DFT results

With r²SCAN+rVV10, we obtain for the reaction AlBr2* + F* + HBr(g) → AlBr3* + HF(g) at a top Al atom (originally bonded to 3 F and 3 O) on fluorinated (0001)-oriented alpha-phase Al2O3, fluorine areal density 10.2×10¹⁴ cm⁻² (restructured surface, 1.37 nm² supercell) (remark: not checked against measurements; a state may be metastable; the starting site has a lower form; the surface has many rebuilt forms, and lower ones may exist) a reaction energy of the ligand's uptake of 0.48 eV.

With DD-r²SCAN, we obtain for a C_i center in wurtzite aluminum nitride (P63mc) (net spin moment: 0 μB for charge +4, 1 μB for charge +3) (remark: one charge is never the lowest (negative U); the same atoms are lower as another defect; an unsure charge correction; such values missed their lab check) a relaxation energy (charge +4, from the geometry of charge +3) of 1.55 eV, a Huang Rhys factor (charge +4, from the geometry of charge +3) of 21, an effective phonon energy (charge +4, along the +4/+3 configuration coordinate) of 71 meV, a relaxation energy (charge +3, from the geometry of charge +4) of 1.34 eV, a Huang Rhys factor (charge +3, from the geometry of charge +4) of 19 and an effective phonon energy (charge +3, along the +4/+3 configuration coordinate) of 67 meV.